Computed values

Within r2SCAN+rVV10, Cs3Sn2Br9 (P63mc) is found to have a magnetic moment per atom of 0.00 μ_B/atom. AlB2-type ZrB2 was studied in r2SCAN meta-GGA, where its magnetic moment per atom equals 0.00 μ_B/atom. Ir2 Np1 Si2 (P4/nmm) was studied in r2SCAN meta-GGA, where its magnetic moment per atom equals 0.00 μ_B/atom. Within DFT (PBEsol), Ca2 Hg2 Sr1 (I4/mmm) is found to have a magnetic moment per atom of 0.00 μ_B/atom. Within HSE06+D3, cubic Cs2AgSbCl6 is found to have a magnetic moment per atom of 0.00 μ_B/atom. Within r2SCAN meta-GGA, Heusler Au2MnIn (remark: the magnetic order is undecided) is found to have a magnetic moment per atom of 1.07 μ_B/atom. Br4 Cl2 Se1 Tl2 (I4/mmm) was studied in r2SCAN+rVV10, where its magnetic moment per atom equals 0.00 μ_B/atom. Bi2 Hf3 Re1 Zr3 (Amm2) was studied in r2SCAN meta-GGA, where its magnetic moment per atom equals 0.00 μ_B/atom.